Calculated properties

MgO (space group Fm-3m), F on O's site next to Sc on Mg's site, charge +1, spin 1/2, about C2v symmetry, nucleus: Mg with 6 O at 2.10 to 2.13 Å, 2.97 Å from the atom with the most spin, mean of 2 alike
functional: r²SCAN on HSE06 geometries
quadrupole coupling eQVzz/h of ²⁵Mg: 1.15 MHz
net spin on the atom (in its Voronoi cell): 0.009 electrons